PbCdSn2Te2Se2 (Pmmm) by r2SCAN+rVV10 => heat of formation -0.4 eV atom⁻¹
Ba4InGa5Si2 (Imm2) by PET-OMat-S (machine-learned potential) => heat of formation -0.4 eV atom⁻¹
Hf3STe3Se2 (P1) by r2SCAN+D3(BJ) => heat of formation -1.3 eV atom⁻¹
Ge3S2Se2Te2 (P3m1) by PET-OMAD-S (machine-learned potential) (remark: doubtful: it includes the strain energy of another functional's geometry) => heat of formation -0.1 eV atom⁻¹
LiHfPtIn (F-43m) by MACE-MPA-0 (machine-learned potential) => heat of formation -0.7 eV atom⁻¹
MgAu2S4 (I41/a) by DFT-LDA (remark: doubtful: it includes the strain energy of another functional's geometry) => heat of formation -0.5 eV atom⁻¹
La2Pd3 (Immm) by HSE06 hybrid DFT => heat of formation -0.9 eV atom⁻¹
Pd3Ge2 (P-3m1) by HSE06 hybrid DFT => heat of formation -0.5 eV atom⁻¹
CuGa3Bi2Se2 (P-4m2) by DFT-LDA => heat of formation -0.2 eV atom⁻¹
Zr3Hf2NbN6 (P3m1) by HSE06 hybrid DFT (remark: doubtful: it includes the strain energy of another functional's geometry) => heat of formation -1.7 eV atom⁻¹
V2MoS5Te (P3m1) by DFT-LDA (remark: doubtful: it includes the strain energy of another functional's geometry) => heat of formation -0.9 eV atom⁻¹
LiInMn2Sn2 (Imma) by DFT (PBEsol) => heat of formation 0.1 eV atom⁻¹
YCo2SiAs (I4mm) by mBEEF => heat of formation -0.8 eV atom⁻¹
WPd4 (I4/mmm) by MACE-MPA-0 (machine-learned potential) => heat of formation -0.1 eV atom⁻¹
TaV2MoO6 (R3) by DFT (PBEsol) (remark: doubtful: it relaxed to a cell whose proportions differ from the given one's by over 8%) => heat of formation -2.2 eV atom⁻¹
CoIr2Si6 (P-3m1) by DFT (PBEsol) => heat of formation -0.5 eV atom⁻¹